First-principles data

r2SCAN+rVV10 run on amorphous TiO₂ surface with an OH density of 4.1 nm⁻², MoO2Cl2 adsorbed on a full inhibitor layer of butylphosphonic acid (bound by BuPO3H2 + OH* → PC4H10O3* + H2O; 3.4 per nm²), cell footprint 1.46 nm² (remark: one patch of a glass that a learned potential made) finished: nearest-neighbor distance from the molecule's Mo to inhibitor O = 2.27 Å, z(Mo, precursor) − z(top heavy atom, undisturbed layer) = -0.7 Å, sum of the Bader net atomic charges over the adsorbed molecule = -0.09 e
rev-vdW-DF2//r2SCAN+rVV10 run on amorphous Al₂O₃ surface with an OH density of 7.2 nm⁻², reaction Mo(C6H6)2 → Mo(C6H6)* + C6H6 at a full inhibitor layer of bis(dimethylamino)dimethylsilane (bound by SiMe2(NMe2)2 + H* → SiC4H12N* + C2H7N; 1.8 per nm²), cell footprint 1.11 nm² (remark: not checked against measurements; a structure isn't fully relaxed; from a constrained structure, not a true saddle; one patch of a glass that a learned potential made; the slab has a lower form) finished: transition-state energy referenced to the reactants at infinite separation = 1.17 eV, transition-state energy difference between the inhibited and uninhibited surfaces (inhibited − uninhibited, each at its best site) = 0.10 eV
RPBE-D3//r2SCAN+rVV10 run on pyridine adsorbed on GaN(0001), with OH on three in four of the top Ga atoms and H2O on the rest, 0.95 intact molecules per nm² (remark: not checked against measurements; the slab has an unscreened polarization field; the surface is metastable, as it has a lower form) finished: E_ads (negative for stable adsorption) = -0.65 eV
DFT (r2SCAN) run on Ta at the Σ13 (510)[001] symmetric tilt grain boundary in bcc Mo, most stable site, one solute atom per 0.76 nm² finished: nearest Mo neighbor distance of the Ta solute = 2.93 Å, q_Bader of the Ta solute = 0.69 e, tantalum solute atomic volume from Voronoi analysis = 19.3 Å^3
optB88-vdW//r2SCAN+rVV10 run on bare (111) face of copper, (cyclopentadienyl)tris(dimethylamido)hafnium adsorbed on a full inhibitor layer of hexanethiol (bound by HexSH → C6H13S* + ½ H2; 6.1 per nm²), cell footprint 1.48 nm² (remark: not checked against measurements) finished: E_ads of the molecule (negative = bound) = -0.66 eV
RPBE on r2SCAN geometries run on TaSi2 (space group P6222), Si migration by the vacancy mechanism, self-diffusion, rich limits set by the pure elements or spontaneous vacancies, ignoring other compounds (remark: the same calculation in r2SCAN missed its lab check; diffusion in real samples may be far faster) finished: Q with thermal equilibrium vacancies (Ta-rich limit) = 1.81 eV, Q with thermal equilibrium vacancies (Si-rich limit) = 2.48 eV
PBEsol with a finer k-mesh on r2SCAN+rVV10 geometries run on shorted PbTiO₃ FeCAP (P4mm phase, (001) orientation) with RuO₂-terminated SrRuO₃(001) on both sides, thickness 17 cation planes, terminated by PbO, in-plane biaxial strain -2%, SrRuO₃ in the cubic perovskite structure strained to match the ferroelectric, abrupt junctions, single-domain state (remark: the same calculation in HSE06 missed its lab check; sensitive to spin; carriers spilled into the film in r2SCAN+rVV10, so barriers and fields reflect a pinned band edge, not the interface) finished: electron SBH at the interface on the tail side of the polarization vector = 1.19 eV, EC − EF at the interface that the polarisation points towards = -0.24 eV, hole SBH at the interface on the tail side of the polarization vector = 0.51 eV, hole barrier height for polarization directed toward the interface = 1.93 eV
r2SCAN+rVV10 run on isolated ZrO₂(111) slab of 5 cation planes built from the cubic P4̄3m phase, at -1.5% biaxial strain, bare, held to its symmetry (remark: not checked against measurements; keeps its phase only while its symmetry is held) finished: average bond length in cation layer 1 from the positive polar surface = 2.178 Å, average bond length in cation layer 2 from the positive polar surface = 2.174 Å, average bond length in cation layer 3 from the positive polar surface = 2.175 Å, average bond length in cation layer 4 from the positive polar surface = 2.172 Å, average bond length in cation layer 5 from the positive polar surface = 2.177 Å
optB88-vdW//r2SCAN+rVV10 run on amorphous HfO₂ surface with an OH density of 6.7 nm⁻², reaction O-[C3H9Si]* + Hf(MeCp)2Me2 → O-Hf(MeCp)2Me* + [C3H9Si]Me (Hf(MeCp)2Me2 = dimethylbis(methylcyclopentadienyl)hafnium) at a full inhibitor layer of (dimethylamino)trimethylsilane (bound by SiMe3(NMe2) + H* → SiC3H9* + C2H7N; 2.5 per nm²), cell footprint 1.19 nm² (remark: not checked against measurements; from a constrained structure, not a true saddle; one patch of a glass that a learned potential made) finished: transition-state energy referenced to the reactants at infinite separation = 2.73 eV, activation energy from the adsorbed state = 3.75 eV
r2SCAN+rVV10 on r2SCAN geometries run on Ru atom dissolved interstitially in amorphous LaAlO₃, charge state q = +2, electron chemical potential at midgap, average over the cells' most stable sites (remark: not checked against measurements; a learned potential made the glass) finished: dissolution energy relative to bulk Ru = 2.51 eV, solution energy (atomic Ru reference) = -4.16 eV
DFT (r2SCAN) run on an O vacancy holding one H in amorphous In-Ga-Zn oxide (In:Ga:Zn = 2:1:1), charge +1, with H bonded to In at 1.74 Å, and 2.84 Å from the nearest O (remark: a learned potential made the glass; this method's wavenumbers just missed their lab check) finished: top harmonic frequency among the H vibrations = 1673 1/cm, net charge on H by Bader partitioning = -0.36 e
RPBE//r2SCAN+rVV10 run on Pt(111) + 3.7 F nm⁻² (terrace), etch step *PtF4 + *F → PtF5(g) (the Pt is an adatom, and takes F from the terrace), simulation cell with a 1.07 nm² cross-section parallel to the surface (remark: not checked against measurements; its electronic state is in doubt) finished: reaction energy to the adsorbed product in its lowest form found = 0.48 eV
RPBE//rev-vdW-DF2 run on RhCl(PF₃)₂* + H* → Rh(PF₃)₂* + HCl* on RhAl(110) (Al/Rh termination) (remark: this method puts whole depositions too far uphill) finished: reaction energy E_rxn, non-interacting separate adsorbates = 0.33 eV
LAK on r2SCAN geometries run on amorphous Ga-Zn oxide (Ga:Zn = 1:2), O atom (bonded to 3 Ga; 2.50 Å from the defect) at interstitial H (charge -1; as a hydroxyl; nearest metals Ga at 2.3 Å, Ga at 2.5 Å, Ga at 2.6 Å, Zn at 3.1 Å and Zn at 3.1 Å) (remark: such values missed their lab check; a learned potential made the glass; metals trap two of the electrons, and in HSE06 such forms are almost never as stable as charge +1) finished: ¹⁷O quadrupolar coupling constant C_Q = 5.25 MHz
r2SCAN+rVV10 run on one Ne atom on free-standing monolayer h-BN with a divacancy (remark: bonds of the sheet break open) finished: ZPE correction to the energy of the transition state for passing through, relative to the free gas = 0.033 eV
CCSD(T)//ωB97X-D3(BJ) run on gas-phase ion-pair formation e⁻ + Pd(PMe3) → Pd⁻ + PMe3⁺ + e⁻ (remark: not checked against measurements) finished: thermochemical onset at 0 K = 9.47 eV